| crystal | symmetry | case | theory | ionization potential [eV] |
|---|---|---|---|---|
| monoclinic As3 Be2 P1 Si2(100) slab | No. 5 | terminated by half a plane of As over BeSi, from the bulk band edges | HSE06 | 5.9 |
| langasite-type La3Ga5SnO14(10-10) slab | - | terminated by Ga over O, from the bulk band edges | r2SCAN | 8.0 |